At the r2SCAN+rVV10 level, a-Se-Ge-Sb (18 at.% Ge and 17 at.% Sb, balance Se) (remark: a learned potential made the glass; this method failed its lab check; its conductivities tend to be low) shows a thermal conductivity (Allen-Feldman, 600 K) of 0.149 W/(m K). According to r2SCAN+rVV10, a-Se-As (13 at.% As, balance Se) (remark: a learned potential made the glass; this method failed its lab check; its conductivities tend to be low) has a thermal conductivity (Allen-Feldman, 600 K) of 0.140 W/(m K). According to r2SCAN+rVV10, a-Si33.2Mg9.9O18.2N38.7 (remark: a learned potential made the glass; this method failed its lab check; its conductivities tend to be low) has a thermal conductivity (Allen-Feldman, 600 K) of 1.54 W/(m K). According to r2SCAN+rVV10, amorphous tin zinc silicon oxide (Sn0.66Zn0.29Si0.05O1.71) (remark: a learned potential made the glass; this method failed its lab check; its conductivities tend to be low) has a thermal conductivity (Allen-Feldman, 600 K) of 0.891 W/(m K). At the r2SCAN+rVV10 level, amorphous Zr64Ti8Nb6Te22 oxide (remark: a learned potential made the glass; this method failed its lab check; its conductivities tend to be low) shows a thermal conductivity (Allen-Feldman, 100 K) of 0.411 W/(m K), a thermal conductivity (Allen-Feldman, 150 K) of 0.580 W/(m K), a thermal conductivity (Allen-Feldman, 200 K) of 0.702 W/(m K), a thermal conductivity (Allen-Feldman, 250 K) of 0.789 W/(m K), a thermal conductivity (Allen-Feldman, 400 K) of 0.930 W/(m K) and a thermal conductivity (Allen-Feldman, 500 K) of 0.973 W/(m K). According to r2SCAN+rVV10, amorphous Zn63In37 oxide (remark: a learned potential made the glass; this method failed its lab check; its conductivities tend to be low) has a thermal conductivity (Allen-Feldman, 600 K) of 0.828 W/(m K). At the r2SCAN+rVV10 level, a-Si38.3O32.1N29.6 (remark: a learned potential made the glass; this method failed its lab check; its conductivities tend to be low) shows a thermal conductivity (Allen-Feldman, 100 K) of 0.455 W/(m K), a thermal conductivity (Allen-Feldman, 150 K) of 0.707 W/(m K), a thermal conductivity (Allen-Feldman, 200 K) of 0.898 W/(m K), a thermal conductivity (Allen-Feldman, 250 K) of 1.04 W/(m K), a thermal conductivity (Allen-Feldman, 400 K) of 1.30 W/(m K) and a thermal conductivity (Allen-Feldman, 500 K) of 1.40 W/(m K). According to r2SCAN+rVV10, amorphous hafnium yttrium silicon oxide (Hf0.63Y0.27Si0.1O1.865) (remark: a learned potential made the glass; this method failed its lab check; its conductivities tend to be low) has a thermal conductivity (Allen-Feldman, 100 K) of 0.404 W/(m K), a thermal conductivity (Allen-Feldman, 150 K) of 0.554 W/(m K), a thermal conductivity (Allen-Feldman, 200 K) of 0.666 W/(m K), a thermal conductivity (Allen-Feldman, 250 K) of 0.745 W/(m K), a thermal conductivity (Allen-Feldman, 400 K) of 0.871 W/(m K) and a thermal conductivity (Allen-Feldman, 500 K) of 0.910 W/(m K). According to r2SCAN+rVV10, a-Te-Ge-Sb (15 at.% Ge and 13 at.% Sb, balance Te) (remark: a learned potential made the glass; this method failed its lab check; its conductivities tend to be low) has a thermal conductivity (Allen-Feldman, 600 K) of 0.142 W/(m K). According to r2SCAN+rVV10, a-Te-Si (34 at.% Si, balance Te) (remark: a learned potential made the glass; this method failed its lab check; its conductivities tend to be low) has a thermal conductivity (Allen-Feldman, 100 K) of 0.106 W/(m K), a thermal conductivity (Allen-Feldman, 150 K) of 0.112 W/(m K), a thermal conductivity (Allen-Feldman, 200 K) of 0.116 W/(m K), a thermal conductivity (Allen-Feldman, 250 K) of 0.118 W/(m K), a thermal conductivity (Allen-Feldman, 400 K) of 0.121 W/(m K) and a thermal conductivity (Allen-Feldman, 500 K) of 0.121 W/(m K). According to r2SCAN+rVV10, a-Si26.5Zr7.6La6O24.5N35.3 (remark: a learned potential made the glass; this method failed its lab check; its conductivities tend to be low) has a thermal conductivity (Allen-Feldman, 600 K) of 0.986 W/(m K). According to r2SCAN+rVV10, amorphous aluminum silicon strontium oxide (Al0.45Si0.28Sr0.27O1.505) (remark: a learned potential made the glass; this method failed its lab check; its conductivities tend to be low) has a thermal conductivity (Allen-Feldman, 100 K) of 0.417 W/(m K), a thermal conductivity (Allen-Feldman, 150 K) of 0.570 W/(m K), a thermal conductivity (Allen-Feldman, 200 K) of 0.676 W/(m K), a thermal conductivity (Allen-Feldman, 250 K) of 0.752 W/(m K), a thermal conductivity (Allen-Feldman, 400 K) of 0.880 W/(m K) and a thermal conductivity (Allen-Feldman, 500 K) of 0.923 W/(m K). According to r2SCAN+rVV10, amorphous Si50As20Te30 (remark: a learned potential made the glass; this method failed its lab check; its conductivities tend to be low) has a thermal conductivity (Allen-Feldman, 600 K) of 0.174 W/(m K). According to r2SCAN+rVV10, a-(Hf0.58Si0.42)O2 (remark: a learned potential made the glass; this method failed its lab check; its conductivities tend to be low) has a thermal conductivity (Allen-Feldman, 100 K) of 0.331 W/(m K), a thermal conductivity (Allen-Feldman, 150 K) of 0.447 W/(m K), a thermal conductivity (Allen-Feldman, 200 K) of 0.533 W/(m K), a thermal conductivity (Allen-Feldman, 250 K) of 0.597 W/(m K), a thermal conductivity (Allen-Feldman, 400 K) of 0.710 W/(m K) and a thermal conductivity (Allen-Feldman, 500 K) of 0.749 W/(m K). According to r2SCAN+rVV10, amorphous Ge27Sb18Te55 (remark: a learned potential made the glass; this method failed its lab check; its conductivities tend to be low) has a thermal conductivity (Allen-Feldman, 100 K) of 0.147 W/(m K), a thermal conductivity (Allen-Feldman, 150 K) of 0.153 W/(m K), a thermal conductivity (Allen-Feldman, 200 K) of 0.155 W/(m K), a thermal conductivity (Allen-Feldman, 250 K) of 0.156 W/(m K), a thermal conductivity (Allen-Feldman, 400 K) of 0.158 W/(m K) and a thermal conductivity (Allen-Feldman, 500 K) of 0.158 W/(m K). At the r2SCAN+rVV10 level, amorphous Ta50Zr30La20 oxide (remark: a learned potential made the glass; this method failed its lab check; its conductivities tend to be low) shows a thermal conductivity (Allen-Feldman, 600 K) of 0.887 W/(m K). According to r2SCAN+rVV10, amorphous zinc aluminum germanium indium oxide (Zn0.52Al0.25Ge0.15In0.08O1.315) (remark: a learned potential made the glass; this method failed its lab check; its conductivities tend to be low) has a thermal conductivity (Allen-Feldman, 600 K) of 0.858 W/(m K). At the r2SCAN+rVV10 level, a-Si24.1Sr14.8Al3.4O36.9N20.8 (remark: a learned potential made the glass; this method failed its lab check; its conductivities tend to be low) shows a thermal conductivity (Allen-Feldman, 100 K) of 0.357 W/(m K), a thermal conductivity (Allen-Feldman, 150 K) of 0.482 W/(m K), a thermal conductivity (Allen-Feldman, 200 K) of 0.570 W/(m K), a thermal conductivity (Allen-Feldman, 250 K) of 0.634 W/(m K), a thermal conductivity (Allen-Feldman, 400 K) of 0.747 W/(m K) and a thermal conductivity (Allen-Feldman, 500 K) of 0.787 W/(m K). According to r2SCAN+rVV10, amorphous titanium niobium lanthanum oxide (Ti0.53Nb0.37La0.1O2.135) (remark: a learned potential made the glass; this method failed its lab check; its conductivities tend to be low) has a thermal conductivity (Allen-Feldman, 600 K) of 1.08 W/(m K). According to r2SCAN+rVV10, amorphous zirconium lanthanum silicon titanium oxide (Zr0.36La0.26Si0.26Ti0.12O1.87) (remark: a learned potential made the glass; this method failed its lab check; its conductivities tend to be low) has a thermal conductivity (Allen-Feldman, 100 K) of 0.396 W/(m K), a thermal conductivity (Allen-Feldman, 150 K) of 0.543 W/(m K), a thermal conductivity (Allen-Feldman, 200 K) of 0.648 W/(m K), a thermal conductivity (Allen-Feldman, 250 K) of 0.722 W/(m K), a thermal conductivity (Allen-Feldman, 400 K) of 0.842 W/(m K) and a thermal conductivity (Allen-Feldman, 500 K) of 0.880 W/(m K). According to r2SCAN+rVV10, amorphous hafnium barium aluminum oxide (Hf0.66Ba0.18Al0.16O1.74) (remark: a learned potential made the glass; this method failed its lab check; its conductivities tend to be low) has a thermal conductivity (Allen-Feldman, 600 K) of 0.794 W/(m K). At the r2SCAN+rVV10 level, a-Si30.3Mg13.6O20.2N35.9 (remark: a learned potential made the glass; this method failed its lab check; its conductivities tend to be low) shows a thermal conductivity (Allen-Feldman, 100 K) of 0.499 W/(m K), a thermal conductivity (Allen-Feldman, 150 K) of 0.778 W/(m K), a thermal conductivity (Allen-Feldman, 200 K) of 0.983 W/(m K), a thermal conductivity (Allen-Feldman, 250 K) of 1.13 W/(m K), a thermal conductivity (Allen-Feldman, 400 K) of 1.39 W/(m K) and a thermal conductivity (Allen-Feldman, 500 K) of 1.47 W/(m K). According to r2SCAN+rVV10, a-La0.73Hf0.27O1.49N0.1 (remark: a learned potential made the glass; this method failed its lab check; its conductivities tend to be low) has a thermal conductivity (Allen-Feldman, 100 K) of 0.423 W/(m K), a thermal conductivity (Allen-Feldman, 150 K) of 0.556 W/(m K), a thermal conductivity (Allen-Feldman, 200 K) of 0.645 W/(m K), a thermal conductivity (Allen-Feldman, 250 K) of 0.703 W/(m K), a thermal conductivity (Allen-Feldman, 400 K) of 0.786 W/(m K) and a thermal conductivity (Allen-Feldman, 500 K) of 0.810 W/(m K). According to r2SCAN+rVV10, amorphous hafnium silicon yttrium lanthanum oxide (Hf0.51Si0.24Y0.19La0.06O1.875) (remark: a learned potential made the glass; this method failed its lab check; its conductivities tend to be low) has a thermal conductivity (Allen-Feldman, 600 K) of 0.852 W/(m K).